{"compound": "Rb4SiO4", "space_group": "P-1", "method": "r²SCAN", "electron mass (at 13° from the normal to the bc plane) [m_e]": 0.45, "electron mass (at 12° from b) [m_e]": 0.47, "electron mass (at 9° from the normal to the ab plane) [m_e]": 0.48}
{"compound": "ordered K0.5Na2.5Bi", "space_group": "P3m1", "method": "r2SCAN+rVV10", "electron mass (in the ab plane) [m_e]": 0.056, "electron mass (along c) [m_e]": 0.087}
{"compound": "GdBaLiS3", "space_group": "C2/m", "method": "r²SCAN", "electron mass (along b) [m_e]": 0.34, "electron mass (along c) [m_e]": 0.43, "electron mass (normal to the bc plane) [m_e]": 0.90}
{"compound": "MgTiNi2Bi2", "space_group": "I-42d", "method": "r²SCAN", "electron mass (in the ab plane) [m_e]": 0.84, "electron mass (along c) [m_e]": 4.0}
{"compound": "CsWCl6", "space_group": "R-3", "method": "r2SCAN+U+rVV10", "electron mass (in the ab plane) [m_e]": 17, "electron mass (along c) [m_e]": 12}
{"compound": "Tl3Ca2HgF9", "space_group": "P-3m1", "method": "r²SCAN", "electron mass (in the ab plane) [m_e]": 1.1, "electron mass (along c) [m_e]": 0.74}
{"compound": "Ag4Y3AsS8", "space_group": "R-3m", "method": "r²SCAN", "electron mass (in the ab plane) [m_e]": 0.24, "electron mass (along c) [m_e]": 0.37}
{"compound": "C8H8O4W", "space_group": "Aea2", "method": "r2SCAN+rVV10", "electron mass (along c) [m_e]": 0.98, "electron mass (along b) [m_e]": 4.5}
{"compound": "ZnPSeS2", "space_group": "C2/m", "method": "r2SCAN+rVV10", "electron mass (at 4° from a) [m_e]": 0.22, "electron mass (along b) [m_e]": 0.23, "electron mass (at 4° from the normal to the ab plane) [m_e]": 0.62}
{"compound": "Ca3NbN3", "space_group": "Cmcm", "method": "r²SCAN", "electron mass (along c) [m_e]": 0.32, "electron mass (along b) [m_e]": 1.2, "electron mass (along a) [m_e]": 1.3}
{"compound": "Re2Fe2Ca3O12", "space_group": "P1", "method": "r2SCAN+U", "electron mass (normal to the ac plane) [m_e]": 1.3, "electron mass (along a) [m_e]": 16, "electron mass (along c) [m_e]": 42}
{"compound": "CsNH2SO3", "space_group": "P2_1/c", "method": "r²SCAN", "electron mass (at 12° from c) [m_e]": 0.47, "electron mass (at 12° from the normal to the bc plane) [m_e]": 0.51, "electron mass (along b) [m_e]": 0.52}
{"compound": "TcBaTl2Br8", "space_group": "P2/m", "method": "r2SCAN+rVV10", "electron mass (at 4° from [101]) [m_e]": 3.3, "electron mass (at 13° from [10−1]) [m_e]": 18}
{"compound": "Ga3CoNa3O8", "space_group": "R-3m", "method": "r2SCAN+U", "electron mass (in the ab plane) [m_e]": 0.96, "electron mass (along c) [m_e]": 2.2}
{"compound": "BiCaRbBr6", "space_group": "P312", "method": "r2SCAN+rVV10", "electron mass (in the ab plane) [m_e]": 1.2, "electron mass (along c) [m_e]": 0.84}
{"compound": "IrTlRbCl6", "space_group": "P312", "method": "r2SCAN+rVV10", "electron mass (along c) [m_e]": 33}